DFT results

r²SCAN predicts that SrYNi2Ge4 (Amm2) has an interband ε2 (3 eV) of 13 and an interband ε2 (5 eV) of 9.0.